Calculated properties

| Crystal | Space group | Case | Functional | Remark | Result |
|---|---|---|---|---|---|
| orthorhombic LaYO3 | Pnma | La migration by the vacancy mechanism, charge: 3, path: the easiest | HSE06 on a learned potential's paths | - | migration barrier 3.08 eV |
| scandium(III) oxide | - | iron interstitial migration, bixbyite, q = +1, unpaired electrons: 3 | DFT-HSE06 | this method missed its lab check | migration barrier (in all three dimensions) 1.36 eV |
| wurtzite aluminum nitride | P6_3mc | silicon incorporated on the nitrogen sublattice (Si_N) | DFT-HSE06 | further charges may be stable | transition level above valence band (0/-1) 2.91 eV; transition level below conduction band (0/-1) 2.69 eV |
| Cd0.371Zn0.629Te | F-43m | random alloy | r2SCAN+rVV10 | - | volume 30.4 Å³ per atom |
| Zr7Cs3BCl20 | R-3c | (01-12) surface, outermost layer Cl, subsurface Cl, from the bulk band edges | r2SCAN+rVV10 | - | electron affinity 3.10 eV |
| ZrMg6O8 | Fm-3m | aluminum incorporated on the zirconium sublattice (Al_Zr) | DFT-HSE06 | further charges may be stable; The perfect crystal gains by a distortion that a defect or a carrier set off in another calculation, so it is probably unstable at 0 K, and these numbers are for the undistorted form | transition level above valence band (+1/0) 0.31 eV; transition level below conduction band (+1/0) 5.90 eV; transition level above valence band (0/-1) 0.76 eV; transition level below conduction band (0/-1) 5.45 eV |
| monoclinic zirconium oxide | - | complex formed by aluminum incorporated on the zirconium sublattice and nitrogen incorporated on the oxygen sublattice (Al_Zr–N_O) | DFT-HSE06 | - | binding energy (positive if they attract) (Fermi level at mid-gap) -0.31 eV; binding energy (positive if they attract) (Fermi level at the conduction band's bottom) -0.31 eV |
| ScSbSe3 | R3m | Sn on Sb's site, in the growth that favours it most | r2SCAN+rVV10 with HSE06 band edges | - | formation energy with Fermi level in mid gap -0.40 eV |